Formula; Space group; Functional; Volume [Å³ per atom]
YTa₃Al₈; R3m; MACE-MPA-0 (machine-learned potential); 16.7